| formula | space group | theory | result |
|---|---|---|---|
| Rh$_7$Sn | #225 | r²SCAN | average Rh Bader charge -0.14 e; average Sn Bader charge 0.95 e |
| Ba$_4$ZnBi$_8$ | #25 | r²SCAN+rVV10 | average Ba Bader charge 1.22 e; average Zn Bader charge 0.09 e; average Bi Bader charge -0.62 e |
| La$_2$MgCo$_5$B$_2$ | #127 | r²SCAN | average La Bader charge 1.14 e; average Mg Bader charge 1.51 e; average Co Bader charge -0.52 e; average B Bader charge -0.60 e |
| Ca2Pt3InGe4 | P-4m2 | r²SCAN | average Ca Bader charge 1.45 e; average Pt Bader charge -1.23 e; average In Bader charge 0.45 e; average Ge Bader charge 0.09 e |
| C$_{24}$H$_{32}$Lu$_2$O$_{22}$ | #2 | r²SCAN+rVV10 | average Lu Bader charge 2.33 e; average H Bader charge 0.43 e; average C Bader charge 0.41 e; average O Bader charge -1.28 e |
| BeMoF$_5$ | #15 | r²SCAN+U | average Be Bader charge 1.79 e; average Mo Bader charge 2.24 e; average F Bader charge -0.81 e |
| Y$_2$WC$_2$ | #136 | r²SCAN | average Y Bader charge 1.57 e; average W Bader charge 0.72 e; average C Bader charge -1.93 e |
| NaTlCd2Cl6 | C2/c | r²SCAN+rVV10 | average Na Bader charge 0.89 e; average Tl Bader charge 0.76 e; average Cd Bader charge 1.20 e; average Cl Bader charge -0.68 e |
| CuMn$_2$Se$_2$S$_2$ | #216 | r²SCAN | average Cu Bader charge 0.55 e; average Mn Bader charge 1.26 e; average Se Bader charge -0.65 e; average S Bader charge -0.89 e |
| Ti$_9$Co$_2$Ru$_{18}$B$_8$ | #127 | r²SCAN | average Ti Bader charge 1.49 e; average Co Bader charge 0.36 e; average Ru Bader charge -0.67 e; average B Bader charge -0.25 e |
| GaAlSe$_2$ | #15 | r²SCAN+rVV10 | average Ga Bader charge 0.58 e; average Al Bader charge 2.22 e; average Se Bader charge -1.40 e |
| RhIr$_5$Ga$_6$ | #65 | r²SCAN | average Rh Bader charge -0.55 e; average Ir Bader charge -0.90 e; average Ga Bader charge 0.84 e |